First-principles data

At the r2SCAN level, a (10-10)-oriented surface of hexagonal Nb2GeN (P6_3/mmc) shows a surface energy γ of 1.51 J m⁻². At the r2SCAN level, the (110) surface of CuHg2AlTe4 (I-42m) shows a surface energy γ of 0.27 J m⁻². At the r2SCAN level, a (21-30)-oriented surface of hexagonal ScMnSi (P-62m) shows a surface energy γ of 1.78 J m⁻². According to r2SCAN, a (110)-oriented surface of orthorhombic Hf3MnN (Cmcm) has a surface energy γ of 2.11 J m⁻². According to r2SCAN, a (001)-oriented surface of monoclinic FeNiSb4 (P2_1/c) has a surface energy γ of 0.63 J m⁻². According to r2SCAN, a (100)-oriented surface of monoclinic HfW2O8 (P2/c) has a surface energy γ of 0.39 J m⁻². At the r2SCAN+D4 level, a (001)-oriented surface of orthorhombic Ho3AlC3 (Pnma) shows a surface energy γ of 1.38 J m⁻². According to r2SCAN, a (221)-oriented surface of L12 MgAg3 has a surface energy γ of 1.03 J m⁻². According to r2SCAN+rVV10, a (001)-oriented surface of triclinic Cs8Cu16V7WSe32 (P1) has a surface energy γ of 0.60 J m⁻². At the r2SCAN+rVV10 level, the (011) surface of Pb7Sn8NbTe16 (Cm) shows a surface energy γ of 0.43 J m⁻². According to r2SCAN+rVV10, the (130) surface of Mg4CdTe5 (I-4) has a surface energy γ of 0.53 J m⁻². According to r2SCAN+rVV10, a (100)-oriented surface of orthorhombic Sc2Te3 (Fddd) has a surface energy γ of 0.50 J m⁻². At the r2SCAN level, the (10-11) surface of Mg2PdAl3 (R-3m) shows a surface energy γ of 0.89 J m⁻². At the r2SCAN level, a (310)-oriented surface of A15 Nb3In shows a surface energy γ of 2.03 J m⁻². According to r2SCAN, the (100) surface of CaY2O4 (Fd-3m) (remark: may be polar) has a surface energy γ of 1.60 J m⁻². At the r2SCAN level, a (01-1)-oriented surface of triclinic FeIn8(PF6)7F6 (P1) shows a surface energy γ of 0.07 J m⁻². At the r2SCAN+rVV10 level, a (001)-oriented surface of triclinic RbSbF5 (P1) (remark: perhaps lowered by a distortion) shows a surface energy γ of 0.34 J m⁻². At the r2SCAN+rVV10 level, the (100) surface of Hf5ZrN4 (C2/m) shows a surface energy γ of 2.03 J m⁻². At the r2SCAN level, a (010)-oriented surface of orthorhombic W4Re (Fmmm) shows a surface energy γ of 3.43 J m⁻². According to r2SCAN, a (10-10)-oriented surface of hexagonal ZrTiAl (P6_3/mmc) has a surface energy γ of 1.97 J m⁻². At the r2SCAN level, a (10-11)-oriented surface of rhombohedral Ag3AsSe3 (R3c) shows a surface energy γ of 0.20 J m⁻². According to r2SCAN+rVV10, a (100)-oriented surface of orthorhombic Bi2Te2S (Pnma) has a surface energy γ of 0.25 J m⁻². According to PBEsol, the (401) surface of Sc5HfN4 (C2/m) has a surface energy γ of 1.84 J m⁻². According to r2SCAN+rVV10, a (10-12)-oriented surface of NiAs-type ScTe has a surface energy γ of 0.89 J m⁻².